Crystal, Symmetry, Functional, Result, observed
cubic Zn2Ge3O8, P4_332, r2SCAN, crystal density 5.71 g/cm^3; energy relative to the most stable decomposition products 5 meV per atom; crystal binding energy relative to isolated atoms 4.65 eV per atom, "density = 5.72 g/cm³ (ordered spinel, X-ray density)"
orthorhombic HfTaB3, Cmcm, r2SCAN, crystal density 12.51 g/cm^3; energy relative to the most stable decomposition products 18 meV per atom; crystal binding energy relative to isolated atoms 7.56 eV per atom; density of states at the Fermi energy 0.14 per eV per atom, -